First-principles data

HHf3O8Sr3 [I4/mcm, no. 140], middle pair
functional: r2SCAN meta-GGA
remark: doubtful
net spin moment of the cell: 0.188 μB
largest spin moment on one atom: 0.011 μB

La2MoO12Te3 [Pnma, no. 62], Sb_Te (6-fold site), 1 in 12
functional: HLE17
net spin moment of the cell: 1 μB

niobium oxytriiodide [C2, no. 5], Mo_Nb, 1 in 6
functional: r2SCAN meta-GGA
net spin moment of the cell: 1 μB

Ca6O8Ti [Fm-3m, no. 225], N_O (5-fold site), 6.25% N
functional: MS-PBEl
net spin moment of the cell: 1 μB